According to DFT (r2SCAN), tetragonal La2CuAu3Zn4 in P-4m2, no. 115 has a computed band gap of 0.00 eV.
At the DFT (r2SCAN) level, monoclinic AuSc2NpO8 in C2/m, no. 12 shows an effective mass of holes in the b direction of 1.2 m_0, a hole mass parallel to the c-axis of 3.5 m_0 and a mh* normal to the bc plane of 5.6 m_0.
According to r²SCAN+rVV10, Pb2Bi2Se5 in P-3m1 has an electron DOS effective mass of 0.25 m_0, an effective density of states in the conduction band at 300 K of 3.2e+18 per cm³, an energy of the next conduction band above the lowest one of 0.48 eV, a hole eff. mass of 0.36 m_0, an effective hole mass for density of states calculations of 0.35 m_0 and an effective DOS Nv (T = 300 K) of 5.2e+18 per cm³.
At the DFT (r2SCAN) level, trigonal La3N2S in P-3m1, no. 164 shows a computed band gap of 0.00 eV.
According to DFT (r2SCAN), rhombohedral Rb3Sc3HfS8 in R-3m, no. 166 has a r2SCAN Eg w/o SOC of 1.89 eV.
At the DFT (r2SCAN) level, trigonal In2HfF6 in P-3m1, no. 164 shows a first-neighbor distance r(Hf–F) of 2.00 angstrom and a first-neighbor distance r(In–F) of 2.30 angstrom.
At the DFT (r2SCAN) level, cubic MnInCr4Se8 in F-43m, no. 216 shows a Bader partial charge averaged over Mn sites of 1.14 e, a Bader partial charge averaged over In sites of 1.09 e, a Bader partial charge averaged over Cr sites of 1.25 e and a Bader partial charge averaged over Se sites of -0.90 e.
According to DFT (r2SCAN), trigonal La2Pd3PtIn2 in P3m1, no. 156 has an ε2^inter(3 eV) of 10 and an ε2^inter(5 eV) of 8.0.
According to DFT (r2SCAN), Au14SnGe in Amm2 has a first-neighbor distance r(Au–Ge) of 2.90 angstrom, a shortest Au–Au bond length of 2.91 angstrom and a first-neighbor distance r(Au–Sn) of 2.91 angstrom.
At the DFT (r2SCAN) level, tetragonal Sc2Ga2Al in P4/mbm, no. 127 shows a volume-normalized absorption cross section of a small nanosphere in water (400–700 nm) of 15 μm²/μm³ and a volume-normalized absorption cross section of a small nanosphere in water (700–1350 nm) of 5.9 μm²/μm³.
According to DFT (r2SCAN), Zr2Ni9In in P4/mmm has a zirconium electric field gradient (Vzz) of 0.96 ×10²¹ V/m², a zirconium electric field gradient (EFG) asymmetry parameter of 0.00, a modulus of the zirconium nuclear quadrupole coupling e²Qq/h of 4.10 MHz, a highest ν_NQR(Zr) of 1.23 MHz, an indium electric field gradient (Vzz) of -0.15 ×10²¹ V/m² and an indium electric field gradient (EFG) asymmetry parameter of 0.00.
According to DFT (r2SCAN), Na6ZnSi2 in C2/m has a zinc electric field gradient (Vzz) of -13.4 ×10²¹ V/m², a zinc electric field gradient (EFG) asymmetry parameter of 0.06, a modulus of the zinc nuclear quadrupole coupling e²Qq/h of 39.4 MHz, a highest ν_NQR(Zn) of 11.8 MHz, a silicon electric field gradient (Vzz) of 1.11 ×10²¹ V/m² and a silicon electric field gradient (EFG) asymmetry parameter of 0.03.
According to DFT (r2SCAN), monoclinic Ag6InGa5 in C2/m, no. 12 has an average atomic basin volume of silver from Bader analysis of 18.4 Å³, an average atomic basin volume of indium from Bader analysis of 19.1 Å³ and an average atomic basin volume of gallium from Bader analysis of 16.7 Å³.
According to r²SCAN+SOC, Ruddlesden–Popper Cs2SnI2Cl2 in I4/mmm, no. 139 has a spin splitting of the valence band of 0.00 meV, a spin-splitting coefficient αVB of 0.00 eV Å, a conduction-electron spin splitting of 0.00 meV and a coefficient α of the linear-in-k spin splitting in the conduction band of 0.00 eV Å.
At the DFT (r2SCAN) level, orthorhombic Y3Ag3Ga8 in Immm, no. 71 shows an occupation n_4p per Ga atom of 2.3 and an occupied Ga 4p band center relative to the Fermi level of -3.76 eV.
According to DFT (r2SCAN), La4In3Ga in Pmm2 has an occupation n_5d per La atom of 2.0, an occupied La 5d band center relative to the Fermi level of -1.33 eV, an occupation n_4f per La atom of 0.1, an occupied La 4f band center relative to the Fermi level of -0.84 eV, an occupation n_5s per In atom of 1.1 and an occupied In 5s band center relative to the Fermi level of -5.26 eV.
At the hybrid DFT (HSE06) level, triclinic KTiHF6 in P1, no. 1 shows a computed band gap of 7.14 eV.
According to r²SCAN+rVV10, tetragonal BaAg2U2S7 in I4/mmm, no. 139 has a g(EF) of 0.14 per eV per atom.
At the r²SCAN+rVV10 level, monoclinic C8H4Cl2CuN2S4 in C2/m, no. 12 shows a magnetic moment per atom of 0.05 Bohr magnetons per atom.
At the DFT (r2SCAN) level, tetragonal Be4B in P4/nmm, no. 129 shows a g(EF) of 0.087 per eV per atom.
According to r²SCAN+rVV10, orthorhombic BaPd2Bi in Pmmn, no. 59 has a volume-normalized absorption cross section of a small nanosphere in water (400–700 nm) of 21 μm²/μm³ and a volume-normalized absorption cross section of a small nanosphere in water (700–1350 nm) of 7.7 μm²/μm³.
At the DFT (r2SCAN) level, cubic YScRhPd in F-43m, no. 216 shows an ε2^inter(0.5 eV) of 43, an ε2^inter(0.75 eV) of 39, an ε2^inter(1 eV) of 23, an ε2^inter(1.25 eV) of 13, an ε2^inter(1.5 eV) of 11 and an ε2^inter(2 eV) of 9.2.
At the DFT (r2SCAN) level, tetragonal Sc4MgIr5 in P4/mmm, no. 123 shows a Bader partial charge averaged over Sc sites of 1.63 e, a Bader partial charge averaged over Mg sites of 1.62 e and a Bader partial charge averaged over Ir sites of -1.62 e.
At the DFT (r2SCAN) level, monoclinic Y2CoGa3 in Cm, no. 8 shows an ωp of 2.02 eV, a square root of the mean-square Fermi velocity of 2.66 ×10⁵ m/s, a product of resistivity and mean free path of 34.6 ×10⁻¹⁶ Ω m², a minimum plasma energy ħω_p of 1.72 eV, an ωp,max of 2.22 eV and a ρλ along the most favorable axis of 28.2 ×10⁻¹⁶ Ω m².